First-principles data

## NbC in Fm$\bar{3}$m, #225, tensile loading in the [110] direction, uniaxial stress state
r2SCAN meta-GGA results
remark: past the first instability in r2SCAN
lateral strain ε$_{lat}$ normal to the plane containing the load axis and [001] at 40% longitudinal tensile strain: -8.6 %
lateral strain ε$_{lat}$ normal to the plane containing the load axis and [001] at 42.5% longitudinal tensile strain: -8.8 %
lateral strain ε$_{lat}$ normal to the plane containing the load axis and [001] at 45% longitudinal tensile strain: -9.2 %

## CeO$_{2}$ in Fm$\bar{3}$m, #225, fluorite lattice, pulled along [100], free to deform laterally and in shear
r2SCAN meta-GGA results
remark: run without spin, though a magnetic state lies lower at the highest stress; past the first instability in r2SCAN
lateral strain in the [010] direction at 7.5% elongation: -1.5 %
lateral strain in the [010] direction at 10% elongation: -1.9 %
lateral strain in the [010] direction at 12.5% elongation: -2.3 %
lateral strain in the [010] direction at 15% elongation: -2.6 %
lateral strain in the [010] direction at 17.5% elongation: -2.8 %
lateral strain in the [010] direction at 20% elongation: -3.0 %

## KTaO3 in Pm-3m, cubic perovskite structure, in tension along [100], other stresses relaxed
r2SCAN meta-GGA results
remark: past the first instability in r2SCAN
lateral strain ε$_{lat}$ normal to the plane containing the load axis and [010] at 1% longitudinal tensile strain: -0.1 %
lateral strain ε$_{lat}$ normal to the plane containing the load axis and [010] at 2.5% longitudinal tensile strain: -0.4 %
lateral strain ε$_{lat}$ normal to the plane containing the load axis and [010] at 5% longitudinal tensile strain: -0.7 %
lateral strain ε$_{lat}$ normal to the plane containing the load axis and [010] at 7.5% longitudinal tensile strain: -1.0 %
lateral strain ε$_{lat}$ normal to the plane containing the load axis and [010] at 10% longitudinal tensile strain: -1.3 %
lateral strain ε$_{lat}$ normal to the plane containing the load axis and [010] at 12.5% longitudinal tensile strain: -1.5 %

## MoSi$_{2}$ in P6$_{2}$22, #180, C40, tension ∥ [2$\bar{1}$$\bar{1}$0], all other σ$_{ij}$ = 0
r2SCAN meta-GGA results
remark: treated as a metal, though r2SCAN gives it a small gap
lateral strain in the [0001] direction at 1% elongation: -0.3 %
lateral strain in the [0001] direction at 2.5% elongation: -0.7 %
lateral strain in the [0001] direction at 5% elongation: -1.3 %
lateral strain in the [0001] direction at 7.5% elongation: -1.9 %
lateral strain in the [0001] direction at 10% elongation: -2.5 %
lateral strain in the [0001] direction at 12.5% elongation: -3.1 %

## Al$_{3}$Sc in Pm$\bar{3}$m, #221, L1_2 structure, uniaxial compression along [110], all other stress components relaxed
r2SCAN meta-GGA results
transverse strain perpendicular to the loading direction and to [001] at 0.8% compressive strain: 0.1 %
transverse strain perpendicular to the loading direction and to [001] at 2% compressive strain: 0.3 %
transverse strain perpendicular to the loading direction and to [001] at 4% compressive strain: 0.7 %
transverse strain perpendicular to the loading direction and to [001] at 6% compressive strain: 0.9 %
transverse strain perpendicular to the loading direction and to [001] at 8% compressive strain: 1.2 %
transverse strain perpendicular to the loading direction and to [001] at 10% compressive strain: 1.5 %